Computed values

cubic Si(110) covered by rhombohedral KNdS<sub>2</sub>(10-14), fit 2 | r²SCAN+rVV10 | work of separation 0.796 J/m² | shortest distance across 2.25 Å | interface dipole -1.89 eV
cubic V<sub>3</sub>Sn(100) covered by body-centered tetragonal In(110), fit 2 | r²SCAN+rVV10 | work of separation 2.09 J/m² | shortest distance across 2.72 Å | contact potential 0.255 eV
orthorhombic Ag<sub>2</sub>BaSnS<sub>4</sub>(001) covered by rhombohedral MgCN<sub>2</sub>(01-12) | r²SCAN+rVV10 | work of separation 0.509 J/m² | shortest distance across 2.68 Å | interface dipole 0.0453 eV
tetragonal Ba<sub>2</sub>HfS<sub>4</sub>(001) covered by tetragonal Ba<sub>3</sub>SiO<sub>5</sub>(001) | r²SCAN+rVV10 | work of separation 0.790 J/m² | shortest distance across 2.40 Å | interface dipole -1.51 eV
spinel ZnCr<sub>2</sub>O<sub>4</sub>(111) covered by rhombohedral Ti<sub>5</sub>Al<sub>2</sub>C<sub>3</sub>(0001) | r²SCAN+rVV10 (remark: this method failed a lab check: work of separation) | work of separation 2.95 J/m²
P63/mmc La(0001) on Im-3m Fe(110), fit 2 | r²SCAN+rVV10 | work of separation 3.12 J/m² | shortest distance across 2.66 Å | contact potential -1.67 eV
P-6m2 MoP(0001) on P63/mmc Ti3Al(0001) | r²SCAN+rVV10 | work of separation 5.12 J/m² | shortest distance across 2.49 Å | contact potential -0.191 eV
tetragonal MgF<sub>2</sub>(110) covered by tetragonal Bi<sub>2</sub>O<sub>2</sub>Se(101) | r²SCAN+rVV10 | work of separation 0.404 J/m² | shortest distance across 2.06 Å | interface dipole -1.46 eV
interface between Cu(001) and N-terminated Ta<sub>2</sub>N(0001) (ε-Fe2N structure) | r²SCAN+rVV10 | work of separation 2.10 J/m² | work of adhesion (at most twice the metal's surface energy) 2.10 J/m² | contact angle 87.8 degrees | spacing 1.57 Å
cubic Ge(110) covered by orthorhombic Sr<sub>3</sub>Sn<sub>2</sub>O<sub>7</sub>(100), fit 2 | r²SCAN+rVV10 | work of separation 0.743 J/m² | shortest distance across 1.91 Å | interface dipole -2.78 eV
Pm-3m PrMg(100) on Fm-3m Au(100) | r²SCAN+rVV10 | work of separation 3.73 J/m² | shortest distance across 2.69 Å | contact potential -2.55 eV
orthorhombic NiFe<sub>2</sub>O<sub>4</sub>(100) [spinel (110)] covered by cubic ZnSe(110) | r²SCAN+rVV10 | work of separation 1.11 J/m² | shortest distance across 1.95 Å | interface dipole -0.0760 eV
rhombohedral InF<sub>3</sub>(0001) covered by orthorhombic Si<sub>2</sub>N<sub>2</sub>O(010) | r²SCAN+rVV10 | work of separation 1.76 J/m² | shortest distance across 1.61 Å | interface dipole 0.510 eV
interface between La(111) and YOF(0001) (rhombohedral oxyfluoride structure) | r²SCAN+rVV10 (remark: this method failed a lab check: a work of adhesion's change between two substrates) | work of separation 0.840 J/m² | work of adhesion (at most twice the metal's surface energy) 0.841 J/m² | contact angle 90.7 degrees
cubic CdSe(110) covered by C15 PrMg<sub>2</sub>(110) | r²SCAN+rVV10 (remark: this method failed a lab check: work of separation) | work of separation 1.70 J/m²
Pm-3m MgPd(100) on I4/mcm Ba3SiO5(001) | r²SCAN+rVV10 (remark: this method failed a lab check: work of separation) | work of separation 1.01 J/m²
bcc W(110) covered by tetragonal Nb<sub>4</sub>O<sub>5</sub>(100) | r²SCAN+rVV10 | work of separation 3.94 J/m² | shortest distance across 2.03 Å | contact potential -0.719 eV
rhombohedral RbLuSe<sub>2</sub>(10-14) covered by tetragonal Pr<sub>2</sub>O<sub>2</sub>Te(103) | r²SCAN+rVV10 | work of separation 1.27 J/m² | shortest distance across 2.13 Å | interface dipole 0.223 eV
D03 Fe<sub>3</sub>Al(110) covered by bcc Li(110) | r²SCAN+rVV10 | work of separation 1.94 J/m² | shortest distance across 2.52 Å | contact potential -1.63 eV
hexagonal Ru(10-10) covered by cubic ScAs(100) | r²SCAN+rVV10 | work of separation 3.27 J/m² | shortest distance across 2.50 Å | contact potential -0.550 eV
C2/m As2Te3(100) on I4/mmm Sr3Ti2O7(001) | r²SCAN+rVV10 | work of separation 0.254 J/m² | shortest distance across 2.90 Å | interface dipole 0.560 eV
cubic GaAs(110) covered by tetragonal SnO<sub>2</sub>(100) | r²SCAN+rVV10 | work of separation 1.00 J/m² | shortest distance across 1.86 Å | interface dipole 0.780 eV
α-SrTa<sub>2</sub>O<sub>6</sub>(100) covered by fcc Al(110) | r²SCAN+rVV10 (remark: this method failed a lab check: work of separation) | work of separation 1.34 J/m²
cubic Ge(110) covered by hexagonal CaP(10-10) | r²SCAN+rVV10 | work of separation 1.67 J/m² | shortest distance across 2.48 Å | interface dipole -2.24 eV